Calculated properties

When the (010) surface of Mg2CdZnO4 (Cm) (5.1 Å film) is calculated with WC, the electron affinity is 3.56 eV.

When the (010) surface plane of HfSnS4 (Pc, #7) (12.6 Å film) is calculated with PBE0@PBE, the electron affinity is 4.91 eV.